First-principles data

r2SCAN+rVV10 gives polar orthorhombic ZrO2 (space group 29) with cation-site Be at 3.12% and compensating O vacancies on 1.56% of the O sublattice (Zr31BeO63 SQS (one configuration), (111) film strained biaxially by +2%, collective polarization reversal, anions crossing the cation planes, Pbcm-mediated) (remark: not checked against measurements) an energy barrier to polarisation reversal, ΔE_b of 168.0 meV per formula unit, an energy of the switched state referenced to the as-built state, dopants staying on the same sites of 19.8 meV per formula unit, a P_s = ΔP/2 along the c axis of 76.2 μC/cm2 and an out-of-plane spontaneous polarization of 43.5 μC/cm2.
r2SCAN meta-GGA gives HfO2 (Pca2₁) doped with Ti at 12.5% of the cation sublattice ((111) film, +2% biaxial strain, Hf28Ti4O64 SQS cell, homogeneous polarization switching with polar and spacer layers interchanged) (remark: not checked against measurements) an energy barrier to polarisation reversal, ΔE_b of 9.8 meV per formula unit, an energy of the switched state referenced to the as-built state, dopants staying on the same sites of -1.2 meV per formula unit and a P_s = ΔP/2 along the c axis of 33.9 μC/cm2.